Calculated properties

rhombohedral barium metatitanate
functional: PW91
computed E$_{g}$^dir: 2.555 eV
experiment: BaTiO3 (P4mm): smallest direct gap 3.05 eV (298 K, optical absorption)

wurtzite aluminum monophosphide
functional: HSE06
computed E$_{g}$^dir: 3.159 eV
experiment: AlP (F-43m): smallest direct gap 3.62 eV